- (111) surface of germanium with every outermost atom terminated by a single chlorine atom, etch step (*Ge)3GeCl + HF(g) → (*Ge)2GeClF + *GeH (HF breaking the Ge-Ge back bond), 1.25 nm² cell: r2SCAN+rVV10 final-state length of the newly formed Ge–F bond 1.76 angstrom, final-state length of the newly formed Ge–H bond 1.55 angstrom